Simulation summary

According to r2SCAN+SOC, a neutral vacancy on the Ti sublattice in ordered Hf₀.₅Ti₀.₅Al₂ [F4̄3m] (48-atom supercell) has an electronic DOS in a window of about ±0.4 eV centered on the Fermi energy of 0.375 states/eV per atom. According to HSE12s, a neutral vacancy on the In sublattice in Sc₃InO [Pm3̄m] (35-atom supercell) has an electronic DOS in a window of about ±0.4 eV centered on the Fermi energy of 0.598 states/eV per atom. According to DFT-HSE06, a neutral vacancy on the Mg sublattice (next to 4 Mg and 4 Zr) in Mg₂ZrRh [F4̄3m] (32-atom supercell) has an electronic DOS in a window of about ±0.4 eV centered on the Fermi energy of 0.553 states/eV per atom. According to Stillinger-Weber (force field), the ordered Cd₀.₆Hg₀.₄S₀.₂Te₀.₈ (010) surface [P1] (thickness t = 9.0 Å) has a surface energy of 0.55 J/m^2.